Q: What does harmonic transition-state theory on RPBE//rev-vdW-DF2 give for the elementary step AlH<sub>3</sub>* + NiCl<sub>2</sub>* → AlH<sub>3</sub>Cl* + NiCl* on Al-terminated Ni<sub>2</sub>Al<sub>3</sub>(10-11)?
A: The common logarithm of the rate constant of the forward reaction in s⁻¹ per site, at 200 °C and unit coverages is 6.6, the common logarithm of the rate constant of the forward reaction in s⁻¹ per site, at 300 °C and unit coverages is 7.7, the common logarithm of the rate constant of the forward reaction in s⁻¹ per site, at 400 °C and unit coverages is 8.5 and the lg(k<sub>rev</sub>/s⁻¹) at 300 °C, site-normalised, unit coverages is 6.4.

Q: What does PBEsol on HSE06 geometries give for a scandium dopant on a silicon site in zinc-blende carborundum (3C polytype, charge 0, spin 1/2, about C3v symmetry, nucleus: Si with 4 C at 1.88 to 1.89 Å, 3.57 Å from the atom with the most spin, mean of 3 alike)?
A: The ∫(ρ↑ − ρ↓) dV over the atom's Voronoi cell is 0.001 electrons.

Q: What does DFT (LDA) give for Mg/Ta co-substituted Pca2₁ HfO<sub>2</sub> (Mg on 3.12% of cation sites, Ta on 6.25% of cation sites) (stress-free, one quasi-random Hf29Ta2MgO64 cell) (remark: not checked against measurements)?
A: The average high-frequency dielectric constant ε<sub>∞</sub> is 5.19.

Q: What does rev-vdW-DF2//r2SCAN+rVV10 give for the ligand transfer Cl* + HI → I* + HCl, which hands I to a top Hf atom (originally bonded to 4 O and 3 Cl) on Cl-terminated (-111) surface of monoclinic HfO<sub>2</sub> with 9.2 Cl atoms per nm² (1.31 nm² cell) (remark: not checked against measurements; includes the strain of a crowded layer)?
A: The initial-state adsorption energy E<sub>ads</sub> (negative values indicate binding) is -0.24 eV and the net reaction energy including product desorption, relative to the separated reactants, for the lowest-energy surface form found is 0.27 eV.